First-principles data

crystal; case; functional; remark; mean Born effective charge of La [e]; mean Born effective charge of Hf [e]; mean Born effective charge of O [e]
HfO2:La (Pca2₁, 12.5% cation-site substitution, 3.12% of O sites vacant for charge balance); (001) film at +2% biaxial strain, one quasi-random Hf28La4O62 cell; r2SCAN+rVV10; the polar phase is strongly distorted; 4.23; 5.15; -2.60